Simulation summary

Calculations on gaseous CrBr (name: chromium monobromide) with r²SCAN-D4//ωB97X-D3(BJ) (remark: not checked against measurements) yield a vertical first electron affinity of 1.21 eV.
Calculations on gaseous OsI (name: osmium monoiodide) with B2GP-PLYP-D3(BJ)//ωB97X-D3(BJ) (remark: not checked against measurements; includes a large, rough spin-orbit shift; not a one-electron transition, so may not be a spectrum's first strong band; probably a little low, as the bonds to iodine come out too short) yield a vertical first electron affinity of 1.71 eV and an anion VDE of 2.04 eV.
With PBE0-D3(BJ)//ωB97X-D3(BJ), we obtain for gaseous InI3 (name: indium triiodide) (remark: not checked against measurements; probably a little low, as the bonds to iodine come out too short) a vertical first electron affinity of 1.29 eV and an anion VDE of 3.07 eV.
With B2GP-PLYP-D3(BJ)//ωB97X-D3(BJ), we obtain for gaseous Nb(OEt)2 (name: diethoxoniobium) (remark: not checked against measurements; spin-contaminated) a vertical first electron affinity of 0.35 eV, an EA_ad of 0.40 eV and an anion VDE of 0.42 eV.
Calculations on gaseous NiBr2 (name: nickel dibromide) with r²SCAN-D4//ωB97X-D3(BJ) (remark: not checked against measurements; not a one-electron transition, so may not be a spectrum's first strong band) yield a vertical first electron affinity of 2.68 eV and an anion VDE of 2.83 eV.